MnPd₅ in No. 189 (+4.5% shear deformation between [1-100] and [11-20]) was studied in DFT-PBEsol (remark: not the ground state), where its density of states N(E) averaged over approximately EF ± 0.2 eV equals 1.276 states/eV per atom, its spin polarisation near the Fermi level equals 19.91 %, its largest on-site spin moment equals 3.930 μB, its strain energy equals 4.220 meV/atom and its tangential stress equals 2.160 GPa.

beta-MgAgSb was studied in PBEsol+D3(BJ), where its density of states N(E) averaged over approximately EF ± 0.2 eV equals 0.150 states/eV per atom.

Within DFT-PBEsol, MgLaAg2Al in I-4m2 is found to have a density of states N(E) averaged over approximately EF ± 0.2 eV of 0.798 states/eV per atom.

Within r²SCAN-L, LaScSb in No. 139 is found to have a density of states N(E) averaged over approximately EF ± 0.2 eV of 1.411 states/eV per atom.

SrMgAu2Sn2 in P-3m1 was studied in vdW-DF-cx, where its density of states N(E) averaged over approximately EF ± 0.2 eV equals 0.345 states/eV per atom.

Within WC, CaAuZn₂Ge in No. 107 is found to have a density of states N(E) averaged over approximately EF ± 0.2 eV of 0.332 states/eV per atom.

Si₄GeC₃ in No. 215 (biaxial ε∥ = -1.6%, (001) plane) was studied in DFT-HSE06, where its density of states N(E) averaged over approximately EF ± 0.2 eV equals 0.067 states/eV per atom, its strain energy equals 6.899 meV/atom and its half-trace of the in-plane stress tensor (compression negative) equals -5.599 GPa.

Mg₂CdNi₃Zn₂ in No. 71 was studied in r²SCAN+rVV10, where its density of states N(E) averaged over approximately EF ± 0.2 eV equals 0.308 states/eV per atom.

Within DFT-r2SCAN, Ti₃Ga in No. 223 is found to have a density of states N(E) averaged over approximately EF ± 0.2 eV of 1.198 states/eV per atom, a GH of 69.33 GPa, a VRH-averaged elastic modulus E of 175.2 GPa, a single-crystal elastic constant C11 of 222.6 GPa, a single-crystal elastic constant C12 of 73.98 GPa and a single-crystal elastic constant C44 of 66.20 GPa.

K₂NaAgF₆ in No. 225 (at the lattice parameters of K₂NaCuF₆) was studied in DFT-r2SCAN (remark: doubtful: a missing or small moment may come from starting with too little spin, or none), where its density of states N(E) averaged over approximately EF ± 0.2 eV equals 0.880 states/eV per atom.

Fe₂Co in No. 65 was studied in DFT-HSE06, where its density of states N(E) averaged over approximately EF ± 0.2 eV equals 0.275 states/eV per atom, its spin polarisation near the Fermi level equals -30.60 % and its largest on-site spin moment equals 3.216 μB.

TiCoAuGa in I-4m2 (at 4 GPa) was studied in rMS-RPBEl, where its density of states N(E) averaged over approximately EF ± 0.2 eV equals 0.374 states/eV per atom, its average vF equals 3.229 10⁵ m/s, its spin polarisation near the Fermi level equals 1.37 % and its largest on-site spin moment equals 1.296 μB.